ZrCl₄ adsorbed on the clean, buckled-dimer Ge(100)-p(2×2) surface, non-dissociative adsorption, θ = 0.78 nm⁻²; RPA+rSE@PBEsol//r²SCAN+rVV10 (remark: not checked against measurements); adsorption energy (negative if bound): -1.37 eV
solid Zr(C6H10NO)2(NEt2)2 (C6H10NO has SMILES CN=C(C)C=C(C)[O-]), molecular crystal, space group C2/c, 2 formula units per primitive cell; rev-vdW-DF2; density: 1.261 g/cm³; lattice constant along the unique axis: 15.306 Å
bare (0001) face of alpha-phase Al₂O₃, reaction Al* + SiF4(g) → [1 Si in Al's place, with 1 F adsorbed]* + AlF3(g) at a top Al atom (originally bonded to 3 O), surface area of 1.37 nm² per cell; r²SCAN+rVV10 (remark: not checked against measurements); reaction energy of the conversion: -0.75 eV
low-density a-InGaZnO₄ (ρ = 4.75 g/cm³), O atom (bonded to 1 In, 1 Ga and 1 Zn; to 2 In and 1 Ga without the defect; 2.87 Å from the defect) at an O vacancy holding one H (charge -1; as H on metal; the missing O was bonded to 2 In and 1 Zn; nearest metals Zn at 1.8 Å, In at 2.3 Å, In at 2.3 Å, Ga at 3.2 Å and Ga at 3.7 Å); LAK on r²SCAN geometries (remark: such values missed their lab check; a learned potential made the glass; metals trap two of the electrons, and in HSE06 such forms are almost never as stable as charge +1; the sign means little, as η is near 1); quadrupole coupling C_Q of ¹⁷O: 4.51 MHz
gaseous HfS⁺, doublet, cation of: hafnium monosulfide; ωB97X-D3(BJ); Hirshfeld charge on the Hf atom: 1.14 e; Hirshfeld charge on the S atom: -0.14 e; Hirshfeld spin population on the Hf atom: 0.99; Hirshfeld spin population on the S atom: 0.01
gaseous triphenylbismuth (BiPh3), C atom (bonded to 2 C and Bi; one of 3 alike), isolated molecule; r²SCAN on r²SCAN+rVV10 geometries; Bader charge of C (ground state): -0.38 e; Bader charge of C (with the core hole, counting its charge): -1.26 e
SiO₂ (amorphous, 4.1 surface OH per nm²), B atom (bonded to 3 F, and to O of the surface) of intact adsorbed BF3, surface coverage 0.69 nm⁻²; PBEsol ΔSCF on r²SCAN+rVV10 geometries (remark: not checked against measurements; one small patch, and a learned potential made the glass; the surface is metastable, as it has a lower form; at best metastable, as a reacted form is lower); core-level B 1s binding-energy shift (relative to B bonded to 3 F in gaseous BF3): -2.19 eV
amorphous indium zinc oxide with an atomic In:Zn ratio of 1:1, O atom (neighbours Zn at 1.85 Å (which has 3 O), In at 2.09 Å (5 O), Zn at 2.10 Å (4 O), Zn at 2.22 Å (4 O); 2.76 Å from the defect) at an O vacancy (charge 0; the missing O was bonded to 2 In and 3 Zn; nearest metals Zn at 1.7 Å, In at 2.0 Å, Zn at 2.2 Å, Zn at 2.6 Å and In at 2.6 Å); LAK with a full core hole on r²SCAN geometries (remark: such values missed their lab check; a learned potential made the glass); shift of the onset of the O K-edge absorption (relative to the same atom without the defect): 0.00 eV; shift of the centroid of the O K-edge absorption (relative to the same atom without the defect): -0.12 eV
clean (111) facet of Cu, reaction [C5H4N]* + HfCl4 → Cl* + [C5H4N]HfCl3* at a full inhibitor layer of pyridine (bound by pyridine → C5H4N* + ½ H2; 4.7 per nm²), less one molecule per cell,, A = 1.48 nm² per cell; r²SCAN+rVV10 (remark: not checked against measurements; from a constrained structure, not a true saddle); transition-state energy (relative to the separated reactants): 0.49 eV; activation barrier (from the adsorbed state): 1.22 eV
clean CoSi₂(111) surface with Si–Co–Si trilayer termination, surface Co atom (bonded to 7 Si, and to C of the adsorbate; 0.3 Å below the adsorbate-free surface's top heavy atom) beside reacted COS (split into CO (on Co) and S (on Co and Si)), surface coverage 0.91 nm⁻²; r²SCAN on r²SCAN+rVV10 geometries (remark: other products may be lower); Bader charge of Co (ground state): -0.58 e; Bader charge of Co (with the core hole, counting its charge): -0.42 e
ZrO₂:Si (6.25 cat%) in the monoclinic P21/c phase, εxx = εyy = +2% referred to the polar phase's (001) plane, this phase's own lowest-energy orientation, one SQS realization, Zr₃₀Si₂O₆₄; r²SCAN+rVV10; mean Bader charge of Si: 3.29 e; mean Bader charge of Zr: 2.68 e; mean Bader charge of O: -1.36 e
gas-phase protolysis RuCp2 + HCl → RuCpCl + CpH; ωB97X-D3(BJ); Ru-Cl distance (new bond in the first product): 2.25 Å; Ru-Cl Mayer bond order (new bond in the first product): 0.89; Hirshfeld charge on the Ru in the first product: 0.32 e; H-C distance (new bond in the second product): 1.11 Å; H-C Mayer bond order (new bond in the second product): 0.92
oxygen interstitial defect in amorphous In-Ga-Zn oxide of metal composition In:Ga:Zn = 2:1:3, at a site where it rests at charge 0 as a peroxide ion, with O bonded to Zn at 2.01 Å, Zn at 2.01 Å, Zn at 2.05 Å, and O bonded to Zn at 1.92 Å, In at 2.20 Å; hybrid DFT (HSE06) (remark: a learned potential made the glass; not checked against measurements, and a related check on crystals missed; a single hole may be bound too weakly; one site in one model); transition level below conduction band (0/-1): 0.46 eV; transition level below conduction band (-1/-2): 1.26 eV; transition level above valence band (0/-1): 1.77 eV; transition level above valence band (-1/-2): 0.97 eV
In-Ga-Zn oxide (amorphous, 1:2:1 metal atomic ratio), O atom (bonded to 2 In and 1 Ga; 3.98 Å from the defect) at an O vacancy holding one H (charge +1; as H on metal; the missing O was bonded to 1 In and 2 Ga; nearest metals Ga at 1.9 Å, In at 2.0 Å, Ga at 2.9 Å, In at 3.1 Å and Zn at 3.3 Å); DFT (r2SCAN) (remark: not checked against measurements; a learned potential made the glass; includes a lasting rearrangement of the glass; without the cell's charged background, about 0.2 eV higher per unit of positive charge; with the core hole its sign may differ); initial-state O 1s binding-energy shift (relative to its element's mean in the defect-free film): -0.51 eV; initial-state O 1s binding-energy shift (relative to the same atom without the defect): -0.13 eV
sixth transition state in the aqueous cleavage of the Si-N bond of Si(NH2)2-NH in the ring Si(NH2)2NH(SiH2NH) (a cluster model of silicon nitride) by water (helped by H3PO4), 3 further explicit waters, etchant at 1 mol/L, associative path; at this point: Si-N breaks; B3LYP-D4/C-PCM; Si-N distance (bond to the leaving group): 2.443 Å; magnitude of the imaginary frequency: 133 cm-1
one W atom on free-standing graphene with a divacancy whose 4 rim atoms are replaced by N; r²SCAN+rVV10 (remark: this method missed its lab check); binding energy (at its deepest site, against the free atom, positive if bound): 7.61 eV; energy relative to the free atom (at the transition state for passing through): -7.20 eV; energy relative to bulk W (at its deepest site): 0.75 eV; energy relative to bulk W (at the transition state for passing through): 1.16 eV; energy relative to an adatom on the pristine sheet (at its deepest site): -7.02 eV; energy relative to an adatom on the pristine sheet (at the transition state for passing through): -6.61 eV
Cr adatom on free-standing O-doped 1H-MoSe₂ monolayer (one upper-face Se replaced by O); r²SCAN+rVV10 (remark: not checked against measurements; assumes that the spin changes freely); barrier to pass through the sheet from where it lands (from above): 2.15 eV; barrier to pass through the sheet from where it lands (from below): 1.87 eV
AlH3(N(CH3)3) adsorbed on Al-terminated θ-CuAl2(001) precovered with 21.9 Cu per nm², in-plane cell area 1.46 nm²; rev-vdW-DF2 (remark: the surface itself rearranges; the layer rearranges into a lower form than its reference; an adsorbed state may be short-lived; it may split as it lands; the layer has a lower arrangement that the search missed; the layer is metastable); shortest bond from adsorbate Al to surface Cu: 2.46 Å; shortest bond from adsorbate H to surface Cu: 1.62 Å; Al-N bond length within the adsorbate: 2.08 Å; C-N bond length within the adsorbate: 1.49 Å; longest Al-H bond length within the adsorbate: 1.93 Å
aqueous-phase scission of the silicon–oxygen bond in Si(OSiH₃)₂Cl-OSiH₃ (a molecular model for SiO₂) by HF, 3 extra explicit H2O, [etchant] = 1 M, associative pathway; ωB97M-V/C-PCM//B3LYP-D4 (remark: this method missed its lab check; the change with temperature is unreliable); log10 of the Eyring rate per bond in s⁻¹ (80 °C, 1 mol/L of etchant): 2.1
GaAs in F-43m, Ge on Ga's site at the antiphase boundary on (110), after sliding sideways from the ideal structure, charge +1, relative to its site in the bulk; PBEsol on rescaled r²SCAN geometries (VASP) (remark: not checked against measurements); site energy (0.9 Å from the fault's middle, beside 1 Ga and 3 As): -0.318 eV; site energy (3.0 Å from the fault's middle, beside 4 As): 0.035 eV
Zn(C₂H₅)* dissociation into Zn* and C₂H₅* on Ru(0001); non-spin-polarized r²SCAN+rVV10//rev-vdW-DF2 (remark: the same calculation in rev-vdW-DF2 missed its lab check; these minima needn't be the lowest); forward barrier from the local minimum just before the transition state: 0.257 eV; reverse barrier from the local minimum just after the transition state: 0.502 eV
α-Ga₂O₃ in #167, point defect Cr_Ga; DD-RSH-CAM (remark: less sure for a partly filled d or f shell; the host's gap may be too wide; this method missed its lab check); transition level above valence band (+2/+1): 1.11 eV; transition level below conduction band (+2/+1): 4.80 eV; transition level above valence band (+1/0): 1.59 eV; transition level below conduction band (+1/0): 4.31 eV
gaseous HfOF, name: fluorooxohafnium; ωB97M-V without VV10//ωB97X-D3(BJ); dipole moment: 4.68 D
second transition state in the aqueous cleavage of the Si-N bond of Si(NHSiH3)(NH2)2-NH2 (a cluster model of silicon nitride) by water, 3 further explicit waters, in pure water, associative path; at this point: H transfer; ωB97M-V/SMD//B3LYP-D4; Si-N Wiberg bond order (bond to the leaving group): 0.57; intrinsic atomic orbital charge on the central Si: 1.73 e; intrinsic atomic orbital charge on the leaving N: -0.86 e
gas-phase ion-pair formation e⁻ + SiMe3(iBu) → SiMe3⁻ + iBu⁺ (rearranged) + e⁻; B2GP-PLYP-D3(BJ)//ωB97X-D3(BJ) (remark: not checked against measurements); thermochemical threshold energy at 0 K: 9.41 eV
3C-SiC in #216, point defect Feᵢ, charge state 0, 2 unpaired spins, defect concentration 1e20 cm⁻³; PBEsol (partly with r²SCAN force constants) + T-matrix and Boltzmann transport (remark: the same calculation in r2SCAN missed its lab check; leaves out scattering by the defect's spin or reorientation; may not be converged in the phonon mesh; from a small supercell, whose images affect the defect strongly; the force constants are rough); lattice thermal conductivity at 300 K (free paths limited by boundaries to 20 nm): 26.9 W/(m K); lattice thermal conductivity at 300 K (free paths limited by boundaries to 100 nm): 54.0 W/(m K); lattice thermal conductivity at 300 K (free paths limited by boundaries to 1000 nm): 88.6 W/(m K)
reaction Mo((CH3)3CN)2(N(CH3)2)2* → Mo((CH3)3CN)2(CH3NCH2)(N(CH3)2)* + H* on Mo/N-terminated β-Mo2N(001); optB88-vdW//rev-vdW-DF2 (remark: this method puts whole depositions too far uphill; the program warned about an electronic state); reaction energy (each species adsorbed separately): -0.02 eV
Si-I, point defect Nbᵢ, charge +1, spin 1, about C3v symmetry, nucleus: Si with 4 Si at 2.35 to 2.36 Å, 5.95 Å from the atom with the most spin, mean of 6 alike; hybrid DFT (HSE06) (remark: sensitive to the k-mesh; the isotropic part lacks core polarization); isotropic ²⁹Si hyperfine coupling a: -3.42 MHz; axial ²⁹Si hyperfine coupling b (A∥ = a + 2b): -0.47 MHz
Al₀.₇₅Sc₀.₂₅N (wurtzite), Si content 6.25% of cation sites, compensating cation vacancies 2.08% of cation sites, zero pressure, single Al₃₂Sc₁₂Si₃N₄₈ SQS realization, uniform (no nucleation or domain walls) switching through the layered hexagonal structure; r²SCAN+rVV10 (remark: not checked against measurements); switching barrier: 137.8 meV per formula unit; energy of the reversed state relative to the start, with the dopants left in place: -0.8 meV per formula unit; spontaneous polarization (half the charge switched along c): 116.7 μC/cm²
SiH₄ on the (110) surface of molybdenum; RPBE//rev-vdW-DF2 (remark: the same calculation in rev-vdW-DF2 missed its lab check; some starts fell apart, so it may be short-lived); adsorption energy (negative if bound): -1.83 eV
Al-substituted Ga₀.₇₅Sc₀.₂₅N in the layered hexagonal phase, kept flat, with Al at 33.3% cation-site occupancy, zero pressure, one Ga₂₀Al₁₆Sc₁₂N₄₈ SQS; r²SCAN+rVV10; lattice constant a: 3.406 Å; lattice constant c: 4.418 Å
elementary step *MoF → *Mo + *F on the Si-terminated (110) surface of Mo₅Si₃; rev-vdW-DF2; Mo-F distance in the transition state (breaking bond): 4.12 Å; magnitude of the transition state's imaginary frequency (rigid slab): 100 cm-1; net Bader charge on the adsorbate in the transition state: -0.77 e; zero-point correction to the forward barrier: -0.02 eV